Simulation summary

According to r2SCAN, ordered Mg0.8Cd0.2O [#12] has an average distance from the Cd site to its 6 nearest neighbors of 2.285 Å.